LAK on r2SCAN geometries predicts that an In atom (bonded to 6 O; to 5 O without the defect; 2.71 Å from the defect) at interstitial H (charge -1; as a hydroxyl; nearest metals Zn at 2.6 Å, In at 2.6 Å, In at 2.7 Å, Ga at 3.0 Å and In at 3.4 Å) in melt-quenched amorphous InGaZnO4 (quench rate 270 K/ps) (remark: such values missed their lab check, which had only other elements; a learned potential made the glass; metals trap two of the electrons, and in HSE06 such forms are almost never as stable as charge +1) has a C_Q (e²qQ/h) of ¹¹⁵In of 246 MHz.